{"formula": "TaNbC", "sg": "P-3m1", "case": "random alloy", "xc": "DFT (r2SCAN)", "⟨d_NN(Ta–C)⟩ [Å]": 2.19, "⟨d_NN(Nb–C)⟩ [Å]": 2.20}
{"formula": "Eu4LiB3N6", "sg": "Im-3m, cubic", "case": "pair of Eu_Li and Li_Eu antisite defects, charge: 0", "xc": "DFT (r2SCAN)", "site-exchange energy for two neighboring atoms [eV]": 1.25}
{"formula": "CuPt-type GaInP2", "case": "Ga monovacancy", "xc": "r2SCAN with HSE06 band edges", "(1+/0) thermodynamic transition level above the valence band edge [eV]": 0.81, "(1+/0) thermodynamic transition level below the conduction band edge [eV]": 0.67}
{"formula": "BiTeO4", "sg": "C2, monoclinic", "case": "F at the O position, Wyckoff position 4c at (0.1, 0.3, 0.36), growth conditions giving the defect its lowest formation energy", "xc": "r2SCAN with HSE06 band edges", "formation energy (charge +1, Fermi level at VBM) [eV]": -1.75, "formation energy (charge -1, Fermi level at VBM) [eV]": 3.16}
{"formula": "LiHg3", "sg": "P63/mmc", "case": "(10-10) surface, ending in LiHg over 2 Hg", "xc": "DFT (r2SCAN)", "work function Φ [eV]": 3.82}
{"formula": "(0001)-oriented Pt2LaB surface", "sg": "P6222, hexagonal", "case": "LaPt2 termination above B and, on the other side, B termination above LaPt2", "xc": "DFT (r2SCAN)", "γ_avg [J m-2]": 1.43, "average of the principal surface stresses (mean of both faces, tension positive) [N/m]": 0.5}
{"formula": "(110)-oriented BaCa2C2O6F2 surface", "sg": "Cmcm, orthorhombic", "case": "a half-occupied layer of Ba termination above 2 O, from the bulk band edges", "xc": "DFT (r2SCAN)", "electron affinity (EA) [eV]": -0.02}
{"formula": "HfZrO4", "sg": "Pc", "case": "vacancy of Zr next to interstitial H, an ordered alloy", "xc": "DFT (r2SCAN)", "metastable (1-/2-) thermodynamic transition level above the valence band edge [eV]": 0.94, "metastable (2-/3-) thermodynamic transition level above the valence band edge [eV]": 0.69}
{"formula": "CdMg2SeS2", "sg": "Cmc21, orthorhombic", "case": "Pm at the Cd position, under the most favorable growth conditions for the defect", "xc": "r2SCAN+rVV10 with HSE06 band edges", "remark": "further charges may be stable", "formation energy (charge +1, Fermi level at VBM) [eV]": -1.26, "formation energy (charge -1, Fermi level at VBM) [eV]": 5.30}
{"formula": "(010)-oriented BaBePO4F surface", "sg": "Cc, monoclinic", "case": "O termination above O", "xc": "DFT (r2SCAN)", "energy of occupied surface states above the valence band maximum [eV]": 0.86, "unoccupied surface-state position below the conduction band edge [eV]": 0.49, "isotropic part of the surface stress tensor (positive for tension) [N/m]": 0.4}
{"formula": "LaCoSi3", "sg": "I4mm", "case": "(101) surface, ending in half a plane of La over Si", "xc": "DFT (r2SCAN)", "work function Φ [eV]": 2.77}
{"formula": "GaCa6N5", "sg": "P63/mcm, hexagonal", "case": "interstitial N, under the most favorable growth conditions for the defect", "xc": "r2SCAN with HSE06 band edges", "remark": "further charges may be stable", "formation energy with the Fermi level at midgap [eV]": 1.31}
{"formula": "CaV0.75Zr0.25O3", "sg": "Pnma", "case": "random alloy", "xc": "r2SCAN+U", "ΔE_f [eV/atom]": -3.11}
{"formula": "PbNaB5O9", "sg": "P21/c, monoclinic", "case": "Be at the B position, 4e site, x = 0.33, y = 0.11, z = 0.73, in the growth limit that most favours the defect", "xc": "r2SCAN with HSE06 band edges", "formation energy (charge +1, Fermi level at VBM) [eV]": 1.36, "formation energy (charge 0, Fermi level at VBM) [eV]": 1.98, "formation energy (charge -1, Fermi level at VBM) [eV]": 3.08}
{"formula": "Sr3SiO", "sg": "Pnma, orthorhombic", "case": "Li at the Sr position, 8d site (0.22, 0.03, 0.72)", "xc": "r2SCAN+rVV10 with HSE06 band edges", "(0/1-) thermodynamic transition level above the valence band edge [eV]": 0.01, "(0/1-) thermodynamic transition level below the conduction band edge [eV]": 0.70}
{"formula": "Sc3WO7", "sg": "C2221", "case": "(001) surface, ending in half a plane of Sc2O3 over 2 O, from the bulk band edges", "xc": "r2SCAN+U", "ionisation energy [eV]": 4.73}